First-principles data

Crystal	System	Functional	Remark	Result
Ni(PF3)4 adsorbed on Ni-terminated δ-Ni2Si(100) (axes b < a < c)	-	detailed balance with unit sticking on r2SCAN+rVV10//rev-vdW-DF2	the same calculation in rev-vdW-DF2 missed its lab check on binding energies; some starts fell apart, so it may be short-lived	lg(k_des/s⁻¹) at T = 200 °C 9.6; lg(k_des/s⁻¹) at T = 300 °C 11.0; lg(k_des/s⁻¹) at T = 400 °C 11.9
low-density amorphous InGaZnO4 (5.24 g/cm³)	Zn atom (bonded to 4 O; 3.62 Å from the defect) at an O vacancy holding one H (charge -1; as H on metal; the missing O was bonded to 2 Ga and 1 Zn; nearest metals Ga at 1.8 Å, Zn at 2.0 Å, Ga at 2.8 Å, Zn at 3.1 Å and Zn at 3.6 Å)	DFT-r2SCAN	such values missed their lab check; a learned potential made the glass; it may ionize in a larger cell; metals trap two of the electrons, and in HSE06 such forms are almost never as stable as charge +1	nuclear quadrupole coupling constant C_Q of ⁶⁷Zn 30.6 MHz; asymmetry parameter η of the electric field gradient tensor 0.07
NH2 on non-crystalline SiO2 with 2.1 O–SiMe3 and 2.1 OH per nm²	not dissociated, surface concentration 0.69E14 cm-2	r2SCAN+rVV10	not checked against measurements; distant slab atoms move, so it may depend on the cell's size; one small patch, and a learned potential made the glass; the surface is metastable, as it has a lower form; at best metastable, as a reacted form is lower in r2SCAN+rVV10	E_slab+ads − E_slab − E_ads,free -0.62 eV
Pca2_1 HfO2 (011) slab in vacuum (8 cation layers)	c as the polar axis, uptake of 2 H2O per surface plus transfer of 1 H⁺ from the positive to the negative surface, cell area 37 Å²	one-shot HSE06 on r2SCAN+rVV10 orbitals and geometries	not checked against measurements; sensitive to the arrangement of H; the k-mesh can miss a band edge	ionization energy (IE) of the surface toward which the polarization points 7.98 eV; ionization potential of the negatively polarized surface 6.60 eV; E_vac − E_CBM at the positive polar face 2.15 eV; χ (P⁻ surface) 0.77 eV; computed band-gap energy (counting any surface states) 5.8 eV
HCOO adsorbed on Ru(0001) precovered with 0.6 cymene per nm²	1.59 nm² cell, cymene: p-cymene	rev-vdW-DF2	-	smallest bond length between O of the adsorbate and Ru of the surface 2.12 Å; O–C bond length in the adsorbate 1.27 Å; C–H bond length in the adsorbate 1.11 Å
diamond cubic elemental silicon	Zn-S pair (Zn_Si–S_Si), charge 0, atom: Zn with 3 Si at 2.34 Å and 1 S at 2.61 Å, part of the defect	HSE06 ΔSCF on r2SCAN geometries	such values missed their lab check, which had only other elements; one k-point can split like atoms by about 0.3 eV	Zn 2p binding energy minus that of zinc substituting for silicon in charge state -2 1.08 eV
Zn at the Σ5 symmetric tilt grain boundary with [001] tilt axis and (210) GB plane in bcc Mo	solute replacing Mo at 0.3 Å from the GB plane, coverage of 1 atom per 0.89 nm²	DFT-r2SCAN	this method missed its lab check	segregation energy relative to a substitutional site in bulk Mo (negative = favorable segregation) -0.63 eV